Relaxed structures from a DFT study of B on Ga's site at the threading edge (a-type) dislocation in GaN (P63mc)

They can include metastable forms and reference structures, such as a clean host or a free molecule. Learned potentials proposed many of the starting structures, and made any amorphous part.

The defect in the dipole's cell (BGa339N340, charge +2), relaxed in r2SCAN:
680
Lattice="27.1054 0 -0.0001 1.511 27.6512 -0.0001 0 0 10.3674" pbc="T T T"
Ga 16.191 1.61 0.002
Ga 19.521 1.556 0.001
Ga 12.825 1.762 0.002
Ga 9.431 1.943 0
Ga 17.971 9.806 0.004
Ga 21.072 9.772 0.001
Ga 14.909 9.945 0.003
Ga 11.893 10.129 0
Ga 19.515 12.541 0.009
Ga 22.574 12.567 0.001
Ga 16.496 12.697 0.009
Ga 13.497 12.895 0.004
Ga 10.523 13.123 -0.001
Ga 21.028 15.266 0.003
Ga 18.057 15.432 0.009
Ga 15.074 15.662 0.013
Ga 12.076 15.862 0.007
Ga 9.043 16.015 0.001
Ga 19.648 18.168 0.043
Ga 16.726 18.421 0.014
Ga 13.7 18.605 0.015
Ga 10.623 18.747 0.006
Ga 7.505 18.816 -0.001
Ga 15.591 21.29 0.009
Ga 12.346 21.447 0.008
Ga 9.12 21.542 0.002
Ga 21.038 23.703 0.009
Ga 17.543 23.872 0.021
Ga 14.149 24.073 0.012
Ga 10.812 24.226 0.004
Ga 7.509 24.285 -0.001
Ga 19.349 26.492 0.008
Ga 22.722 26.501 0.002
Ga 15.95 26.649 0.011
Ga 26.145 26.673 0
Ga 12.559 26.834 0.005
Ga 9.179 26.991 0
Ga 18.916 21.066 0.075
N 25.952 7.15 1.95
N 2.09 7.365 1.946
N 5.21 7.798 1.945
N 6.78 7.807 1.947
N 17.976 9.823 1.949
N 21.074 9.787 1.946
N 24.163 9.87 1.941
N 11.879 10.147 1.945
N 27.205 10.062 1.936
N 3.031 10.382 1.917
N 8.943 10.419 1.921
N 5.986 10.653 1.894
N 19.523 12.573 1.945
N 22.559 12.602 1.936
N 25.571 12.786 1.932
N 13.511 12.92 1.949
N 1.427 13.076 1.929
N 10.534 13.139 1.938
N 4.432 13.299 1.922
N 7.525 13.318 1.925
N 21.008 15.335 1.929
N 18.079 15.483 1.947
N 24 15.481 1.921
N 26.955 15.793 1.931
N 12.093 15.883 1.949
N 2.875 15.997 1.931
N 9.058 16.035 1.94
N 5.964 16.073 1.935
N 22.426 18.103 1.875
N 25.322 18.505 1.925
N 1.262 18.701 1.934
N 4.372 18.804 1.939
N 7.508 18.822 1.944
N 10.63 18.758 1.95
N 23.326 21.161 1.921
N 26.544 21.348 1.935
N 2.663 21.484 1.946
N 19.52 1.525 1.966
N 16.197 1.578 1.968
N 22.856 1.573 1.964
N 12.832 1.728 1.968
N 26.249 1.725 1.961
N 2.561 1.909 1.964
N 9.431 1.916 1.968
N 5.999 2.083 1.972
N 17.881 4.276 1.96
N 21.163 4.264 1.958
N 24.471 4.336 1.957
N 14.59 4.367 1.962
N 0.729 4.496 1.959
N 11.25 4.528 1.964
N 4.169 4.707 1.968
N 7.822 4.722 1.971
N 19.523 7.012 1.954
N 22.731 7.035 1.951
N 16.323 7.076 1.955
N 13.123 7.214 1.956
N 9.895 7.41 1.951
N 14.91 9.965 1.95
N 16.513 12.729 1.951
N 15.092 15.688 1.957
N 16.718 18.424 1.954
N 13.704 18.621 1.958
N 15.57 21.279 1.966
N 12.344 21.44 1.962
N 5.895 21.55 1.95
N 9.123 21.534 1.955
N 21.043 23.622 1.991
N 17.585 23.782 1.992
N 24.542 23.884 1.966
N 14.165 24.038 1.975
N 27.949 24.079 1.957
N 4.196 24.221 1.957
N 10.821 24.202 1.966
N 7.511 24.265 1.961
N 19.357 26.444 1.979
N 22.712 26.454 1.974
N 15.97 26.596 1.976
N 26.136 26.631 1.964
N 2.441 26.812 1.961
N 12.569 26.799 1.969
N 5.833 26.964 1.965
N 9.187 26.961 1.968
N 19.629 18.398 2.053
N 18.958 20.886 2.094
Ga 17.85 0.671 2.596
Ga 21.194 0.677 2.593
Ga 14.484 0.806 2.596
Ga 24.586 0.827 2.59
Ga 0.891 1.003 2.59
Ga 11.092 0.995 2.596
Ga 4.311 1.171 2.589
Ga 7.685 1.17 2.591
Ga 16.217 3.434 2.593
Ga 19.52 3.381 2.592
Ga 22.831 3.425 2.59
Ga 12.887 3.578 2.592
Ga 26.187 3.567 2.588
Ga 2.485 3.752 2.592
Ga 9.503 3.764 2.595
Ga 5.998 3.965 2.594
Ga 17.907 6.122 2.593
Ga 21.134 6.108 2.591
Ga 14.685 6.214 2.592
Ga 24.374 6.179 2.588
Ga 0.529 6.335 2.585
Ga 11.451 6.373 2.59
Ga 3.819 6.532 2.587
Ga 8.175 6.551 2.59
Ga 19.517 8.848 2.596
Ga 16.399 8.916 2.597
Ga 22.648 8.87 2.592
Ga 25.754 8.985 2.59
Ga 13.324 9.058 2.595
Ga 1.698 9.189 2.589
Ga 10.29 9.244 2.594
Ga 4.609 9.555 2.582
Ga 7.376 9.57 2.583
Ga 17.975 11.647 2.601
Ga 21.053 11.606 2.597
Ga 24.124 11.696 2.589
Ga 14.947 11.805 2.598
Ga 27.147 11.899 2.584
Ga 11.943 11.995 2.593
Ga 3.003 12.201 2.583
Ga 8.97 12.24 2.588
Ga 5.984 12.408 2.584
Ga 19.506 14.37 2.609
Ga 22.556 14.406 2.592
Ga 16.507 14.553 2.604
Ga 25.575 14.607 2.581
Ga 13.52 14.761 2.599
Ga 1.431 14.903 2.582
Ga 10.526 14.968 2.592
Ga 4.441 15.101 2.586
Ga 7.503 15.12 2.589
Ga 21.001 17.091 2.622
Ga 18.057 17.264 2.626
Ga 24.008 17.271 2.573
Ga 15.124 17.518 2.611
Ga 26.924 17.623 2.58
Ga 12.115 17.718 2.598
Ga 2.852 17.816 2.584
Ga 5.947 17.892 2.587
Ga 9.05 17.857 2.592
Ga 22.293 19.797 2.582
Ga 16.993 20.207 2.63
Ga 25.077 20.321 2.568
Ga 13.878 20.448 2.6
Ga 28.212 20.522 2.578
Ga 4.303 20.63 2.583
Ga 10.7 20.587 2.593
Ga 7.505 20.651 2.588
Ga 19.249 22.856 2.643
Ga 22.888 22.969 2.596
Ga 15.785 23.107 2.612
Ga 26.317 23.171 2.583
Ga 2.563 23.315 2.584
Ga 12.442 23.275 2.598
Ga 5.866 23.384 2.587
Ga 9.148 23.37 2.592
Ga 21.034 25.555 2.599
Ga 17.627 25.672 2.6
Ga 24.473 25.736 2.589
Ga 14.218 25.883 2.6
Ga 27.888 25.917 2.588
Ga 10.843 26.048 2.594
Ga 4.17 26.064 2.588
Ga 7.509 26.11 2.59
B 19.587 19.711 2.714
N 20.085 19.818 4.236
N 21.678 19.874 4.376
N 26.177 3.587 4.549
N 17.912 6.126 4.546
N 21.127 6.115 4.544
N 14.711 6.214 4.545
N 24.347 6.184 4.54
N 0.446 6.327 4.535
N 11.536 6.36 4.54
N 3.56 6.491 4.516
N 8.437 6.508 4.519
N 19.514 8.845 4.54
N 16.402 8.907 4.54
N 22.64 8.867 4.535
N 13.341 9.041 4.537
N 25.737 8.975 4.53
N 1.658 9.172 4.524
N 10.332 9.221 4.531
N 4.536 9.541 4.494
N 7.451 9.556 4.496
N 17.965 11.634 4.539
N 21.051 11.6 4.535
N 24.131 11.684 4.527
N 14.937 11.785 4.539
N 27.149 11.89 4.525
N 11.94 11.977 4.537
N 2.997 12.197 4.515
N 8.976 12.235 4.52
N 5.985 12.374 4.505
N 19.49 14.353 4.538
N 22.569 14.384 4.521
N 16.49 14.529 4.541
N 25.573 14.611 4.519
N 13.514 14.746 4.543
N 1.432 14.896 4.521
N 10.52 14.959 4.533
N 4.445 15.087 4.52
N 7.495 15.106 4.524
N 21.002 17.018 4.516
N 18.052 17.235 4.534
N 23.949 17.31 4.499
N 26.895 17.62 4.522
N 12.118 17.709 4.545
N 2.841 17.811 4.527
N 9.046 17.849 4.537
N 5.941 17.888 4.531
N 24.887 20.308 4.517
N 28.156 20.524 4.535
N 4.284 20.636 4.539
N 10.706 20.589 4.55
N 7.5 20.656 4.543
N 26.289 23.172 4.55
N 2.551 23.33 4.547
N 5.862 23.4 4.549
N 17.848 0.689 4.563
N 21.195 0.696 4.559
N 14.48 0.836 4.56
N 24.584 0.853 4.553
N 0.887 1.03 4.554
N 11.092 1.021 4.56
N 4.314 1.203 4.56
N 7.68 1.2 4.562
N 16.219 3.449 4.554
N 19.519 3.394 4.553
N 22.828 3.443 4.55
N 12.894 3.595 4.554
N 2.47 3.767 4.556
N 9.517 3.776 4.56
N 5.997 4.025 4.571
N 15.141 17.516 4.554
N 17.107 20.237 4.565
N 13.908 20.45 4.559
N 19.223 22.917 4.595
N 22.849 22.968 4.563
N 15.795 23.119 4.578
N 12.447 23.289 4.562
N 9.148 23.384 4.553
N 21.032 25.57 4.575
N 17.615 25.718 4.567
N 24.466 25.758 4.556
N 14.217 25.909 4.564
N 27.881 25.94 4.552
N 4.17 26.09 4.554
N 7.508 26.131 4.555
N 10.84 26.072 4.56
Ga 4.884 7.716 5.079
Ga 7.11 7.729 5.082
Ga 16.19 1.612 5.186
Ga 19.521 1.556 5.185
Ga 22.862 1.608 5.182
Ga 12.824 1.763 5.185
Ga 26.251 1.759 5.18
Ga 2.558 1.937 5.18
Ga 9.43 1.944 5.183
Ga 5.998 2.121 5.179
Ga 17.881 4.292 5.182
Ga 21.162 4.282 5.18
Ga 14.593 4.383 5.18
Ga 24.467 4.356 5.177
Ga 0.712 4.512 5.173
Ga 11.266 4.541 5.176
Ga 4.123 4.736 5.18
Ga 7.869 4.751 5.182
Ga 19.521 7.013 5.182
Ga 22.719 7.036 5.179
Ga 16.332 7.074 5.182
Ga 25.91 7.149 5.174
Ga 13.166 7.208 5.178
Ga 1.945 7.354 5.173
Ga 10.042 7.398 5.177
Ga 17.97 9.803 5.188
Ga 21.072 9.771 5.186
Ga 14.907 9.942 5.186
Ga 24.163 9.853 5.181
Ga 27.193 10.048 5.177
Ga 11.892 10.128 5.184
Ga 3.011 10.377 5.171
Ga 8.966 10.414 5.175
Ga 5.988 10.575 5.16
Ga 19.513 12.535 5.195
Ga 22.574 12.566 5.186
Ga 16.489 12.688 5.193
Ga 25.583 12.768 5.177
Ga 13.495 12.893 5.188
Ga 1.44 13.06 5.174
Ga 10.522 13.123 5.183
Ga 4.449 13.267 5.175
Ga 7.51 13.286 5.177
Ga 21.024 15.245 5.208
Ga 18.037 15.406 5.212
Ga 24.007 15.467 5.178
Ga 15.067 15.657 5.198
Ga 26.973 15.771 5.175
Ga 12.072 15.862 5.19
Ga 2.89 15.976 5.177
Ga 9.041 16.015 5.184
Ga 5.964 16.057 5.179
Ga 19.597 18.077 5.182
Ga 22.378 18.108 5.186
Ga 16.702 18.407 5.23
Ga 25.311 18.48 5.177
Ga 13.687 18.606 5.2
Ga 1.259 18.686 5.177
Ga 10.617 18.747 5.19
Ga 4.37 18.797 5.179
Ga 7.501 18.816 5.183
Ga 18.79 21.112 5.161
Ga 23.221 21.182 5.171
Ga 15.554 21.29 5.211
Ga 26.497 21.345 5.176
Ga 12.334 21.448 5.193
Ga 2.65 21.492 5.177
Ga 9.115 21.542 5.185
Ga 5.889 21.559 5.18
Ga 21.029 23.711 5.217
Ga 17.529 23.894 5.214
Ga 24.557 23.935 5.192
Ga 14.143 24.077 5.197
Ga 27.955 24.108 5.181
Ga 4.2 24.246 5.18
Ga 10.809 24.227 5.188
Ga 7.508 24.285 5.183
Ga 19.346 26.495 5.193
Ga 22.721 26.502 5.188
Ga 15.946 26.655 5.192
Ga 26.145 26.674 5.184
Ga 2.447 26.847 5.182
Ga 12.557 26.836 5.189
Ga 5.838 26.995 5.181
Ga 9.178 26.991 5.184
N 19.521 1.53 7.15
N 22.857 1.575 7.148
N 26.25 1.727 7.145
N 2.561 1.909 7.148
N 17.882 4.278 7.144
N 21.164 4.266 7.142
N 24.472 4.337 7.141
N 14.589 4.369 7.146
N 0.73 4.497 7.143
N 11.247 4.531 7.147
N 19.523 7.012 7.137
N 22.732 7.034 7.135
N 16.323 7.076 7.139
N 25.953 7.149 7.133
N 13.122 7.213 7.139
N 2.091 7.364 7.13
N 9.894 7.411 7.135
N 5.21 7.798 7.128
N 6.779 7.807 7.13
N 17.976 9.821 7.133
N 21.074 9.785 7.129
N 24.166 9.867 7.124
N 14.907 9.96 7.134
N 11.878 10.146 7.129
N 27.206 10.061 7.12
N 3.032 10.381 7.1
N 8.942 10.419 7.104
N 5.986 10.652 7.077
N 19.522 12.569 7.129
N 22.565 12.593 7.12
N 16.504 12.716 7.135
N 25.574 12.784 7.116
N 13.508 12.919 7.133
N 1.429 13.074 7.113
N 10.532 13.138 7.122
N 4.433 13.298 7.106
N 7.524 13.317 7.109
N 21.027 15.311 7.124
N 18.048 15.448 7.144
N 24.01 15.481 7.107
N 15.084 15.688 7.141
N 26.963 15.791 7.115
N 12.088 15.882 7.132
N 2.878 15.995 7.115
N 9.056 16.034 7.123
N 5.965 16.072 7.118
N 19.568 18.138 7.081
N 22.47 18.143 7.085
N 25.35 18.506 7.109
N 13.687 18.623 7.142
N 1.274 18.7 7.117
N 4.376 18.804 7.122
N 7.507 18.823 7.128
N 10.623 18.758 7.134
N 18.598 21.143 7.094
N 23.45 21.179 7.086
N 26.566 21.345 7.122
N 12.324 21.444 7.146
N 2.67 21.485 7.129
N 9.117 21.536 7.139
N 5.896 21.551 7.134
N 27.952 24.082 7.14
N 4.197 24.223 7.141
N 10.815 24.206 7.149
N 7.509 24.266 7.144
N 26.139 26.637 7.147
N 2.442 26.814 7.145
N 5.833 26.966 7.148
N 16.196 1.583 7.152
N 12.826 1.738 7.151
N 9.428 1.919 7.152
N 5.998 2.084 7.156
N 4.169 4.707 7.152
N 7.821 4.723 7.154
N 16.696 18.444 7.164
N 15.505 21.294 7.161
N 21.029 23.636 7.186
N 17.53 23.87 7.179
N 24.552 23.902 7.152
N 14.147 24.055 7.157
N 19.353 26.456 7.163
N 22.713 26.46 7.158
N 15.953 26.624 7.158
N 12.563 26.807 7.153
N 9.185 26.963 7.151
Ga 24.013 17.289 7.749
Ga 19.917 19.949 7.681
Ga 22.145 19.963 7.672
Ga 17.851 0.678 7.779
Ga 21.194 0.68 7.776
Ga 14.476 0.822 7.781
Ga 24.588 0.83 7.774
Ga 0.891 1.004 7.774
Ga 11.089 1.001 7.78
Ga 4.311 1.172 7.773
Ga 7.684 1.171 7.775
Ga 16.217 3.438 7.777
Ga 19.52 3.384 7.776
Ga 22.832 3.427 7.773
Ga 12.884 3.584 7.777
Ga 26.187 3.569 7.772
Ga 2.485 3.753 7.776
Ga 9.502 3.767 7.779
Ga 5.997 3.966 7.778
Ga 17.907 6.123 7.776
Ga 21.134 6.109 7.774
Ga 14.685 6.215 7.776
Ga 24.374 6.179 7.772
Ga 0.529 6.335 7.769
Ga 11.449 6.375 7.773
Ga 3.819 6.532 7.77
Ga 8.174 6.552 7.773
Ga 19.517 8.848 7.779
Ga 16.399 8.915 7.781
Ga 22.649 8.869 7.776
Ga 25.756 8.983 7.774
Ga 13.322 9.056 7.78
Ga 1.699 9.189 7.773
Ga 10.289 9.244 7.778
Ga 4.609 9.555 7.766
Ga 7.376 9.57 7.767
Ga 17.974 11.646 7.785
Ga 21.054 11.606 7.78
Ga 24.128 11.692 7.773
Ga 14.941 11.799 7.783
Ga 27.15 11.898 7.767
Ga 11.941 11.995 7.777
Ga 3.005 12.199 7.767
Ga 8.969 12.239 7.772
Ga 5.985 12.407 7.768
Ga 19.505 14.373 7.791
Ga 22.57 14.399 7.777
Ga 16.493 14.54 7.791
Ga 25.58 14.607 7.764
Ga 13.516 14.761 7.782
Ga 1.435 14.9 7.766
Ga 10.523 14.967 7.776
Ga 4.443 15.1 7.77
Ga 7.503 15.12 7.773
Ga 21.017 17.1 7.769
Ga 18.061 17.259 7.802
Ga 15.118 17.526 7.792
Ga 26.935 17.621 7.763
Ga 12.108 17.717 7.782
Ga 2.858 17.815 7.768
Ga 5.948 17.892 7.771
Ga 9.048 17.856 7.776
Ga 16.994 20.269 7.802
Ga 25.079 20.319 7.758
Ga 13.858 20.452 7.788
Ga 28.221 20.522 7.761
Ga 4.306 20.63 7.767
Ga 10.691 20.588 7.778
Ga 7.503 20.651 7.772
Ga 19.166 22.901 7.798
Ga 22.904 22.955 7.771
Ga 15.764 23.123 7.788
Ga 26.321 23.168 7.764
Ga 2.565 23.315 7.767
Ga 12.435 23.279 7.781
Ga 5.866 23.385 7.771
Ga 9.146 23.371 7.775
Ga 21.032 25.558 7.782
Ga 17.606 25.716 7.791
Ga 24.475 25.743 7.776
Ga 14.21 25.895 7.784
Ga 27.889 25.919 7.772
Ga 4.171 26.065 7.772
Ga 7.509 26.111 7.774
Ga 10.84 26.051 7.778
N 17.849 0.688 9.747
N 21.195 0.696 9.744
N 14.48 0.834 9.746
N 24.584 0.853 9.738
N 0.887 1.03 9.738
N 11.093 1.02 9.744
N 4.314 1.203 9.744
N 7.68 1.2 9.746
N 16.22 3.448 9.738
N 19.519 3.394 9.737
N 22.828 3.443 9.734
N 12.894 3.594 9.738
N 26.177 3.586 9.733
N 2.47 3.767 9.74
N 9.517 3.776 9.744
N 17.912 6.127 9.73
N 21.127 6.115 9.728
N 14.711 6.214 9.729
N 24.347 6.184 9.724
N 0.446 6.326 9.719
N 11.537 6.361 9.725
N 3.56 6.491 9.7
N 8.438 6.508 9.703
N 19.514 8.846 9.724
N 16.403 8.908 9.724
N 22.64 8.867 9.719
N 13.343 9.043 9.722
N 25.737 8.975 9.714
N 1.659 9.171 9.708
N 10.333 9.221 9.715
N 4.537 9.541 9.678
N 7.452 9.556 9.68
N 17.967 11.637 9.724
N 21.052 11.601 9.719
N 24.131 11.683 9.712
N 14.942 11.79 9.725
N 27.152 11.887 9.708
N 11.942 11.979 9.721
N 2.999 12.197 9.699
N 8.977 12.235 9.704
N 5.986 12.373 9.689
N 19.497 14.357 9.72
N 22.573 14.385 9.709
N 16.502 14.542 9.731
N 25.583 14.602 9.703
N 13.52 14.749 9.727
N 1.436 14.895 9.705
N 10.523 14.96 9.718
N 4.447 15.086 9.704
N 7.497 15.106 9.708
N 21 17.042 9.705
N 18.115 17.278 9.749
N 23.985 17.29 9.681
N 15.157 17.52 9.737
N 26.909 17.618 9.707
N 12.126 17.71 9.73
N 2.847 17.811 9.712
N 9.05 17.85 9.721
N 5.945 17.888 9.715
N 20.274 19.87 9.715
N 21.826 19.874 9.722
N 24.917 20.314 9.719
N 13.927 20.449 9.75
N 28.167 20.525 9.721
N 4.288 20.636 9.724
N 10.713 20.589 9.736
N 7.504 20.656 9.728
N 22.861 22.96 9.742
N 26.294 23.175 9.732
N 2.553 23.331 9.731
N 12.45 23.288 9.746
N 5.863 23.4 9.733
N 9.15 23.384 9.737
N 24.467 25.757 9.743
N 14.219 25.908 9.75
N 27.882 25.941 9.736
N 4.171 26.09 9.737
N 7.509 26.131 9.739
N 10.841 26.072 9.744
N 5.998 4.025 9.754
N 17.183 20.258 9.78
N 19.224 22.886 9.795
N 15.798 23.122 9.758
N 21.033 25.569 9.759
N 17.619 25.712 9.762
Ga 4.884 7.715 10.263
Ga 7.111 7.729 10.266
Ga 5.989 10.575 10.344
Ga 22.421 18.11 10.313
Ga 23.207 21.15 10.334
Ga 26.501 21.345 10.347
Ga 22.862 1.607 10.365
Ga 26.251 1.758 10.364
Ga 2.558 1.937 10.364
Ga 5.998 2.121 10.362
Ga 17.881 4.292 10.366
Ga 21.162 4.282 10.364
Ga 14.593 4.383 10.364
Ga 24.467 4.356 10.361
Ga 0.712 4.512 10.357
Ga 11.266 4.541 10.361
Ga 4.123 4.736 10.364
Ga 7.869 4.751 10.366
Ga 19.521 7.013 10.366
Ga 22.719 7.037 10.362
Ga 16.333 7.074 10.366
Ga 25.91 7.149 10.358
Ga 13.167 7.209 10.363
Ga 1.946 7.354 10.357
Ga 10.043 7.398 10.361
Ga 24.163 9.853 10.365
Ga 27.194 10.046 10.361
Ga 3.011 10.377 10.355
Ga 8.967 10.414 10.359
Ga 25.587 12.764 10.36
Ga 1.442 13.059 10.357
Ga 4.45 13.267 10.359
Ga 7.512 13.286 10.361
Ga 24.018 15.461 10.354
Ga 26.977 15.77 10.356
Ga 2.892 15.976 10.36
Ga 5.966 16.057 10.363
Ga 25.325 18.484 10.35
Ga 1.267 18.688 10.359
Ga 4.374 18.798 10.363
Ga 2.654 21.493 10.36
Ga 5.892 21.559 10.364
Ga 24.553 23.926 10.366
Ga 27.954 24.109 10.363
Ga 4.201 24.246 10.364
Ga 2.447 26.847 10.365
Ga 5.838 26.995 10.365
